compound	space group	system	functional	result
cubic RhF3	Fd-3m	-	RS-DDH	calculated widest DOS gap near the Fermi level E_F 4.112 eV; calculated gap between the highest occupied and lowest unoccupied levels 4.112 eV
hexagonal Hf2Zr7	P-62m	(10-10) face, film 14.9 angstroms in thickness	DFT (r2SCAN)	density of states within about 0.2 eV of the Fermi energy 1.263 states/eV per atom
tetragonal BeZnGe2As4	I-4	(100) face, film 8.3 angstroms in thickness	hybrid DFT (HSE06)	calculated electronic band gap 0.94 eV
orthorhombic YNi5B2	Immm	point defect Hf_Y, 1 out of 4	DFT (r2SCAN)	substitutional energy 0.02 eV
tetragonal AgGa3As2Se2	P-4m2	-	hybrid DFT (HSE06)	calculated widest DOS gap near the Fermi level E_F 0.977 eV; calculated gap between the highest occupied and lowest unoccupied levels 0.977 eV
monoclinic Sc2C3N6	C2/m	-	DFT (r2SCAN)	ΔE_f -0.86 eV per atom
monoclinic Sb2AsS2	C2/m	point defect Mo_Sb (3-fold site), 1 out of 12	vdW-DF-cx	total spin moment per cell 3 μ_B; largest single-site spin moment (m_max) 2.358 μ_B
Sc2BiS	R-3m	(11-20) surface, 5.7 Å film	HLE17	density of states within about 0.2 eV of the Fermi energy 0.446 states/eV per atom